Computed values

With hybrid DFT (HSE06), we obtain for the (100) surface of Ca4GeSe5 [I4] (ending in half a plane of GeSe over CaSe, from the bulk band edges) an ionisation energy of 5.06 eV. With hybrid DFT (HSE06), we obtain for the (100) facet of Mg6ZrO8 [Fm-3m, no. 225] (O-terminated, with Mg4O2 beneath, from the bulk band edges) an ionisation energy of 6.45 eV. Calculations on the (11-20) facet of Ca3IrO6 [R-3, no. 148] (terminated by a half-occupied layer of O, with 2 Ca, 2 O and Ca beneath, from the bulk band edges) with DFT (r2SCAN) yield an ionisation energy of 4.46 eV. With DFT (r2SCAN), we obtain for the (110) surface of LiZnN [F-43m] (ending in LiZnN over LiZnN, from the bulk band edges) an ionisation energy of 3.83 eV. Calculations on the (110) facet of Mg6Sn2Ge [Immm, no. 71] (terminated by 3 Mg, with Sn2Ge beneath, from the bulk band edges) with hybrid DFT (HSE06) yield an ionisation energy of 3.30 eV. With r2SCAN+U, we obtain for the (010) facet of Sc7V9O24 [P1, no. 1] (O-terminated, with VO beneath, from the bulk band edges) an ionisation energy of 4.02 eV. Calculations on the (11-24) facet of Ba3(BO3)As [P63/mmc, no. 194] (BaO-terminated, with BaBOAs beneath, from the bulk band edges) with DFT (r2SCAN) yield an ionisation energy of 2.70 eV. With DFT (r2SCAN), we obtain for the (110) facet of Ca3CuIrO6 [C2/c, no. 15] (O-terminated, with Ca beneath, from the bulk band edges) an ionisation energy of 3.98 eV. Calculations on the (01-114) facet of BaNb2O3(PO4)2 [R-3c, no. 167] (O-terminated, with a half-occupied layer of O and O beneath, from the bulk band edges) with DFT (r2SCAN) yield an ionisation energy of 8.26 eV. With hybrid DFT (HSE06), we obtain for the (10-1) facet of MgVN2 [P2/c, no. 13] (MgVN2-terminated, with MgVN2 beneath, from the bulk band edges) an ionisation energy of 4.18 eV. With hybrid DFT (HSE06), we obtain for the (100) surface of K2AgBi [Cmcm] (ending in K over AgBi, from the bulk band edges) an ionisation energy of 2.40 eV. Calculations on the (01-11) facet of FeAl2F9 [P-3m1, no. 164] (terminated by a half-occupied layer of F, with FeAl2F6 beneath, from the bulk band edges) with hybrid DFT (HSE06) yield an ionisation energy of 12.40 eV.